We ran MS1 on the (101) surface of RuRh2Ga3 in P4/mmm, no. 123 (8.5-Å-thick slab) (remark: doubtful: it includes the strain energy of another functional's geometry) and found that its surface energy is 2.25 J/m².
We ran PET-OMat-S (machine-learned potential) on the (10-10) surface of BaNi2Ge in P63/mmc (3.6 Å film) and found that its surface energy is 1.21 J/m².
We ran PBEsol on the (100) surface of V8Mo4Cr in C2/m, no. 12 (8.5-Å-thick slab) and found that its surface energy is 3.31 J/m².
We ran HSE06 on the (110) surface of CoNi2B in Cmcm, no. 63 (7.8-Å-thick slab) (remark: doubtful: it includes the strain energy of another functional's geometry) and found that its surface energy is 2.41 J/m².
We ran PBEsol on the (100) surface of Ca2Pd2Bi in C2/c, no. 15 (19.4-Å-thick slab) and found that its surface energy is 0.86 J/m².
We ran MACE-MPA-0 (machine-learned potential) on the (100) surface of Pd7Cu5 in C2/m, no. 12 (3.6-Å-thick slab) and found that its surface energy is 1.53 J/m².
When the (010) surface of Ga3Al2As3Sb2 in Cm (6.2 Å film) is calculated with PBEsol, the surface energy is 0.68 J/m².
When the (100) surface of SrMgZnGa2 in I-4m2, no. 119 (6.5-Å-thick slab) is calculated with r²SCAN+D3(BJ)-ATM, the surface energy is 1.13 J/m².
We ran PBEsol on the (10-10) surface of Ti6Bi2P in P-62m, no. 189 (6.3-Å-thick slab) and found that its surface energy is 1.29 J/m².
We ran WC on the (110) surface of VNi in P4/mmm, no. 123 (10.6-Å-thick slab) (remark: doubtful: it includes the strain energy of another functional's geometry) and found that its surface energy is 2.94 J/m².
We ran r2SCAN on the (11-20) surface of Al3B2As5 in R3m, no. 160 (5.6-Å-thick slab) and found that its surface energy is 0.64 J/m².
When the (10-10) surface of V3Cr3Ge2 in R32, no. 155 (7.5-Å-thick slab) is calculated with r2SCAN, the surface energy is 2.75 J/m².
We ran HSE06 on the (110) surface of YNbIr2Sb2 in Pmn21 (8.0 Å film) (remark: doubtful: it includes the strain energy of another functional's geometry) and found that its surface energy is 1.91 J/m².
When the (110) surface of WCr5 in C2/m, no. 12 (11.0-Å-thick slab) is calculated with HSE06 (remark: doubtful: it includes the strain energy of another functional's geometry), the surface energy is 3.91 J/m².
We ran PET-MAD-S 1.6 (machine-learned potential) on the (11-20) surface of Ca4MgTe5 in R-3m, no. 166 (8.8-Å-thick slab) and found that its surface energy is 0.61 J/m².
When the (11-20) surface of Ge6SiC in R3m, no. 160 (9.5-Å-thick slab) is calculated with PBEsol, the surface energy is 0.80 J/m².
We ran PET-MAD-S 1.6+D3(BJ) (machine-learned potential) on the (11-20) surface of CdInAsS in R3m, no. 160 (12.7-Å-thick slab) and found that its surface energy is 0.61 J/m².
We ran r2SCAN on the (101) surface of Hf5Ru4In in P4/mmm, no. 123 (9.4-Å-thick slab) and found that its surface energy is 2.48 J/m².
We ran PET-OMat-S (machine-learned potential) on the (100) surface of Cu2GaAsSe4 in I-42m (11.4 Å film) and found that its surface energy is 0.49 J/m².
We ran HSEsol on the (001) surface of Hf4NbN4 in I4/m, no. 87 (6.8-Å-thick slab) (remark: doubtful: it includes the strain energy of another functional's geometry) and found that its surface energy is 1.94 J/m².
When the (110) surface of Sc3Pd2Zn in P4/mmm (4.7 Å film) is calculated with r²SCAN+SOC (remark: doubtful: it includes the strain energy of another functional's geometry), the surface energy is 1.33 J/m².
We ran MS0 on the (100) surface of YbNi2B2C in I4/mmm, no. 139 (5.2-Å-thick slab) (remark: doubtful: it includes the strain energy of another functional's geometry) and found that its surface energy is 2.07 J/m².
When the (001) surface of Mg5Rh6Cu in Immm, no. 71 (13.0-Å-thick slab) is calculated with HSE12 (remark: doubtful: it includes the strain energy of another functional's geometry), the surface energy is 1.82 J/m².
We ran vdW-DF2 on the (100) surface of Mg4NiO5 in C2/m, no. 12 (12.8-Å-thick slab) (remark: doubtful: it includes the strain energy of another functional's geometry) and found that its surface energy is 3.12 J/m².
When the (0001) surface of MgAg4Al2 in R-3m (6.9 Å film) is calculated with PET-OMat-S (machine-learned potential), the surface energy is 0.65 J/m².
When the (010) surface of In2Te in Cmcm, no. 63 (12.9-Å-thick slab) is calculated with r²SCAN+SOC, the surface energy is 0.33 J/m².
We ran TM on the (100) surface of Yb3Co in Pnma, no. 62 (14.3-Å-thick slab) (remark: doubtful: it includes the strain energy of another functional's geometry) and found that its surface energy is 1.04 J/m².
When the (100) surface of Nb2WTiO8 in Cmmm (10.2 Å film) is calculated with HSEsol (remark: doubtful: it includes the strain energy of another functional's geometry), the surface energy is 1.08 J/m².
When the (010) surface of OsBiSe in P21/c (12.8 Å film) is calculated with PET-OMat-S (machine-learned potential), the surface energy is 0.74 J/m².
When the (110) surface of TiTaWRu in P4mm, no. 99 (17.7-Å-thick slab) is calculated with r2SCAN, the surface energy is 2.99 J/m².
We ran PBEsol on the (110) surface of NiCu2Zn3 in P4/mmm, no. 123 (7.6-Å-thick slab) and found that its surface energy is 1.61 J/m².
When the (11-20) surface of CdS in R3m, no. 160 (4.1-Å-thick slab) is calculated with SevenNet-0 (machine-learned potential), the surface energy is 0.28 J/m².